Computed values

Ta4Nb7AsO28F4 (space group Cmm2) / HSE / formation enthalpy: -2.7 eV per atom